Calculated properties

According to PBE0@PBE, HgMgSeTe in R3m (+6.75% shear strain between [11-20] and [0001]) has a calculated Eg^dir of 1.608 eV.